{"formula": "In₃N₂As", "sg": "#156", "xc": "PET-MAD-S 1.6 (machine-learned potential)", "cell volume per atom [A^3/atom]": 19.2}
{"formula": "CdPbSe₂", "sg": "#115", "xc": "PBEsol", "remark": "without LO-TO splitting", "maximum zone-center phonon frequency (no LO-TO splitting) [1/cm]": 161}
{"formula": "hcp Hf", "sg": "#194", "xc": "vdW-DF-cx", "c-axis resistivity–mean free path product [10⁻¹⁶ Ω m²]": 11.40}
{"formula": "HfVN2", "sg": "R3m", "xc": "PBEsol", "polycrystalline transverse sound velocity [km/s]": 2.869, "Debye characteristic temperature from elastic data [K]": 413.3}
{"formula": "B2 MgSc", "sg": "Pm-3m", "xc": "r2SCAN", "cell volume per atom [A^3/atom]": 23.3}
{"formula": "ZnSe", "case": "under biaxial strain of +0.75% in the (001) plane", "measured": "unstrained ZnSe (cubic ZnS type, F-43m): bulk modulus 60 GPa (mean cation polyhedral modulus, equals crystal's by symmetry)", "xc": "PBEsol", "bulk elastic modulus [GPa]": 64}
{"formula": "CdZnS₂", "sg": "#115", "case": "at 1 GPa", "xc": "GW (G0W0 from PBE)", "computed E_g^dir [eV]": 2.441}
{"formula": "TaVGe", "sg": "#156", "xc": "PBEsol", "DOS within ~0.2 eV of E_F [states/eV per atom]": 0.680, "average band velocity magnitude at E_F [10⁵ m/s]": 3.122, "intraband plasma frequency ω_p (isotropic average) [eV]": 3.590, "intraband plasma energy for polarisation parallel to the basal plane [eV]": 3.623, "orientation-averaged ρλ product [10⁻¹⁶ Ω m²]": 14.27, "resistivity–mean free path product in the basal plane [10⁻¹⁶ Ω m²]": 13.66}